First-principles data

Task: estimate the MACE-MPA-0 (machine-learned potential) result for Sc4Te4Se (C2/m) (remark: without LO-TO splitting).
Answer: highest optical phonon frequency at Γ 209 1/cm

Task: estimate the PBEsol result for the (110) facet of Ir4Co (I4/m) (12.6 Å film).
Answer: calculated Eg 0.00 eV

Q: What does r2SCAN+SOC give for the (11-20) facet of HgGa4P4Se (R3m) (3.9 Å film) (remark: doubtful: it includes the strain energy of another functional's geometry)?
A: The γ_surf is 0.50 J m⁻².

Q: What does r2SCAN give for MnCoPdNi (P4_2/mmc)?
A: The density of states within about 0.4 eV of the Fermi energy is 0.570 states/eV per atom, the spin polarization around the Fermi energy is -49.34 % and the largest local magnetic moment (spin contribution) is 3.880 μ_B.

Q: What does HSE06 give for a neutral lanthanum antisite on the rhodium site in LaRhAl5 (P4/mmm) (28-atom cell) (remark: doubtful: a label or description may not fit the structure that was computed)?
A: The density of states within about 0.4 eV of the Fermi energy is 0.366 states/eV per atom.

Q: What does PBEsol give for the (0001) facet of YLuO3 (R-3) (19.8 Å film)?
A: The IP is 3.34 eV.

Task: estimate the r2SCAN result for a platinum-for-nickel substitution in Hf2NiAsP (P6_3/mmc) (1 in 6).
Answer: substitutional energy 0.38 eV

Q: What does r2SCAN+rVV10 give for a neutral Mn vacancy in V3MnGa2C2 (P3m1) (32-atom cell)?
A: The density of states within about 0.4 eV of the Fermi energy is 0.432 states/eV per atom, the spin polarization around the Fermi energy is -7.61 % and the largest local magnetic moment (spin contribution) is 2.588 μ_B.

Q: What does LDA give for a 2D sheet of Pd2Se3 (Cmcm) (1 layer)?
A: The electron affinity χ is 4.54 eV.

Q: What does HSE06 give for carborundum (Amm2)?
A: The calculated Eg is 1.10 eV.
Measurements on SiC (4H) find a band gap of 3.2 eV (approximate value).

Q: What does r2SCAN+D4 give for the (11-20) facet of Ba2AuCu (R3m) (11.4 Å film)?
A: The γ_surf is 0.58 J m⁻².

Task: estimate the optPBE-vdW result for Cu substituting for Au in Ba2Pd4AuGe3 (P-4m2) (1 in 4).
Answer: density of states within about 0.4 eV of the Fermi energy 0.534 states/eV per atom

Q: What does HSEsol give for Ti2PtNiAl2 (P-6m2)?
A: The density of states within about 0.4 eV of the Fermi energy is 0.560 states/eV per atom.

Q: What does LDA give for Zr3RuLiZn (I4/mmm)?
A: The density of states within about 0.4 eV of the Fermi energy is 0.779 states/eV per atom.

Q: What does HISS give for a 2D sheet of NpSeO5 (P2_1/m) (2 layers)?
A: The magnetization M is 0.14 μB per atom.

Task: estimate the PBEsol result for AlGa4N3As2 (P1).
Answer: average volume per atom 14.9 Å³/atom